DFT results

r²SCAN+U run on Ba₆La₂Co₄O₁₅ in Cc, monoclinic finished: other spins edge below the valence band top = 0.16 eV, other spins edge above the conduction band bottom = 0.01 eV
r²SCAN+rVV10 run on C12H11F3N6 in P-1 finished: nearest neighbours (C–H) = 1.08 Å, nearest neighbours (C–N) = 1.16 Å, nearest neighbours (C–F) = 1.34 Å
r²SCAN+rVV10 run on Cs₂TlInI₄ in P2/m, monoclinic finished: mean electron effective mass = 0.48 electron masses
r2SCAN run on Hf₅Ni₂Pt in Ibam, orthorhombic finished: resistivity times mean free path along worst axis = 38.0 ×10⁻¹⁶ Ω m²
r2SCAN run on V₄Pt₅Zn in P4/mmm, tetragonal (remark: metallic, and in good metals electrons carry most of the heat) finished: bulk over shear modulus = 1.80, longitudinal sound speed = 5.04 km/s, transverse sound speed = 2.85 km/s, mean sound speed = 3.17 km/s, Debye temperature = 390 K, minimum lattice thermal conductivity = 1.0 W/(m K)
r²SCAN with spin–orbit coupling run on MgGe(PO₄)₂ in C2/m, monoclinic finished: r2SCAN gap with the coupling = 4.32 eV
r²SCAN+rVV10 run on ordered Ba₀.₅Sr₀.₅Sb₂ in Pm, monoclinic finished: interband ε2 (0.5 eV) = 11, interband ε2 (0.75 eV) = 8.1, interband ε2 (1 eV) = 9.3, interband ε2 (1.25 eV) = 18, interband ε2 (1.5 eV) = 17, interband ε2 (2 eV) = 14
r2SCAN run on Cu₃Ag in Cmcm, orthorhombic finished: mean Bader basin volume (Cu) = 12.0 Å³, mean Bader basin volume (Ag) = 15.7 Å³